Q: What does r²SCAN give for the (103) surface plane of Sr$_{3}$Mg$_{2}$In$_{9}$ (Immm, no. 71)?
A: The work function φ is 3.70 eV.